DFT results

When cubic NaCaP (F-43m) is calculated with DFT (PBEsol), the Poisson's ratio (Voigt–Reuss–Hill average) is 0.242, the aggregate compressional wave velocity VP is 5.942 km s⁻¹, the polycrystalline transverse sound velocity is 3.468 km s⁻¹ and the Debye characteristic temperature from elastic data is 390.4 K.
We ran DFT (PBEsol) on cubic Cu3Sn (Pm-3m) and found that its D(E) averaged from about 0.2 eV below to about 0.2 eV above EF is 0.282 states/eV per atom, its mean magnitude of the group velocity on the Fermi surface is 10.85 10⁵ m/s, its direction-averaged ωp is 8.262 eV and its (ρλ)_avg over directions is 8.192 10⁻¹⁶ Ω m².
We ran DFT (LDA) on tetragonal ordered Ba0.25Sr0.75S (P4/mmm) and found that its theoretical bandgap is 1.99 eV.
When cubic MgScRhSn (F-43m) is calculated with AM05 (remark: doubtful), the mean magnitude of the group velocity on the Fermi surface is 5.870 10⁵ m/s.